Crystal; Space group; Case; Theory; Mean distance to the nearest neighbour [Å]; Shortest distance from As to its first shell of neighbours [Å]; Longest distance from As to its first shell of neighbours [Å]
ordered InP0.2As0.8; R3m, rhombohedral; +1.12% shear deformation between [11-20] and [1-100]; DFT (PBEsol); 2.605; 2.623; 2.637